r²SCAN predicts that CaSb₂Te₄ (R-3m) has an enthalpy of formation of -0.60 eV/atom. r²SCAN predicts that the (001) surface of Mo3Al2Si4 (C2) has a work function Φ of 4.14 eV. r2SCAN+rVV10 predicts that Hf2(CN2)N2 (P-3m1) has an enthalpy of formation of -1.36 eV/atom. the Boltzmann equation for a metal (r2SCAN, scaled by Ziman's formula, with PBEsol's spin-orbit correction) gives Hf₂Ti₂N₃ (C2/m) a r2SCAN Ziman electron-phonon resistivity at 77 K, SOC-corrected where applicable of 3.34 μΩ-cm. r2SCAN+rVV10 predicts that CsCd₂Br₅ (P2₁/m) has a calculated bandgap energy of 2.77 eV. r2SCAN+rVV10 gives CuIn₅Te₈ (P-4) a G of 16 GPa and a modulus of elasticity of 42 GPa. r2SCAN+U predicts that Fe2GeO5 (Pnnm) has a G of 57 GPa and a modulus of elasticity of 148 GPa. GGA-PBEsol gives Ta₂PdAl₃ (P6₃/mmc) an enthalpy of formation of -0.53 eV/atom. r2SCAN+D4 gives WTeSe (P-3m1) a magnetic moment per atom of 0.00 μB per atom. r2SCAN+rVV10 predicts that AuAsS (Pca2₁) has a volume per atom of 21.9 Å³/atom. Boltzmann equation in r2SCAN+U predicts that SrV₂O₅ (Pmmn) (remark: without scattering by spins) has a maximum-to-minimum directional phonon thermal conductivity ratio at 300 K from r²SCAN+U of 2.19, a lattice thermal conductivity κl along the lowest-conductivity direction, calculated with r²SCAN+U at 300 K of 4.57 W/(m K) and an average lattice thermal conductivity at 300 K from the Boltzmann transport equation with r2SCAN+U of 7.23 W/(m K). r²SCAN predicts that cubic Hf₃N₄ (I-43d) has a theoretical density of 13.02 g/cm^3, an E_compound − E_competing phases of 87 meV atom⁻¹ and a crystal binding energy relative to isolated atoms of 7.25 eV/atom. Experiment gives it a density of 13.06 g/cm³ (cubic (c-Hf3N4)). PBEsol, with HSE06's band energies gives Cd₃Se₂S (Cc) a hole momentum relaxation time of 23 fs, a hole mobility μh along the most favorable axis, calculated with full matrix elements of 58 cm2/V·s, a p-type Seebeck coefficient magnitude predicted by that model for 10¹⁸ carriers/cm³ of 480 uV/K, a HSE06 valence-band density-of-states mass of 0.92 mₑ, an n-type weighted mobility μn(md*/m0)^(3/2) of 35 cm2/V·s and a weighted hole mobility μ(m*_DOS/me)^(3/2) of 44 cm2/V·s. r2SCAN+rVV10 predicts that the (103) face of InSn₂I₅ (I4/mcm) has an E_surf of 0.19 J/m^2. r²SCAN gives Ti₂VMo₂ (I4/mmm) a theoretical density of 7.22 g/cm^3, an E_compound − E_competing phases of 74 meV atom⁻¹, a crystal binding energy relative to isolated atoms of 5.09 eV/atom and an electronic DOS g(EF) of 1.19 per eV per atom. anisotropic Eliashberg theory in r2SCAN predicts that Ba₄CaMg₃ (Pmmm) has an anisotropic Migdal–Eliashberg critical temperature Tc (r²SCAN, SOC-corrected where applicable) of 0.1 K. r2SCAN+rVV10 predicts that Pd2S3 (Pmmn) has an enthalpy of formation of -0.31 eV/atom. r2SCAN+rVV10 predicts that TaSe (R-3m) has a spin polarization P of the electric current (P < 0 for minority spin) of 0.00 %, a √⟨v_F²⟩ of 2.50 10⁵ m/s, a smallest unscreened plasma frequency for any polarisation direction of 0.64 eV, a resistivity × mean free path (ρλ) of 46.1 10⁻¹⁶ Ω m², a ρλ figure of merit along the optimum axis of 32.7 10⁻¹⁶ Ω m² and a product of bulk resistivity and mean free path along the least favourable axis of 260.4 10⁻¹⁶ Ω m². r²SCAN predicts that V3Au2 (I4/mmm) has a √⟨v_F²⟩ of 3.41 10⁵ m/s, an a-axis plasma frequency of 4.07 eV, a plasma frequency along the b axis of 4.07 eV and an intraband plasma frequency for c-axis polarisation of 2.75 eV. r²SCAN predicts that Ti₂WPd (P4/mmm) has a G of 64 GPa and a modulus of elasticity of 171 GPa. linear response in r2SCAN gives Tb₆In₂C (Fm-3m) an electron-phonon mass enhancement parameter λ of 0.593. strained cells' stresses (r2SCAN+rVV10) gives chalcopyrite AgInS₂ an AMSET input longitudinal modulus of 81 GPa. an independent-particle absorption spectrum (r2SCAN+rVV10, shifted to HSE06's gap) gives tetragonal AgGaS₂ a calculated blueshift of the optical absorption onset from the electronic band gap of 0.14 eV, a birefringence at 589 nm of 0.041 and a refractive index at 589 nm of 2.61. Experiment gives AgGaS2 (I-42d) a size of the birefringence of 0.054 (ne < no) and a refractive index of 2.4 (chalcopyrite, mid-infrared). r²SCAN gives P₄S₅ (P2₁) a r2SCAN high-frequency relative permittivity of 4.95.